GaAuZr (F-43m) by PET-OMAD-S (machine-learned potential) → volume 20.1 Å³ per atom
SnSi4Ge2C3 (Cm) by PET-MAD-S 1.6 (machine-learned potential) → longitudinal speed of sound in a polycrystal 7.283 km/s, transverse speed of sound in a polycrystal 4.300 km/s, elastic Debye temperature 575.0 K